Computed values

CaPd$_6$Sn$_4$ (P$\bar{6}$m2) was studied in r2SCAN, where its permittivity at 633 nm (ε1) equals -0.92 and its permittivity at 633 nm (ε2) equals 17.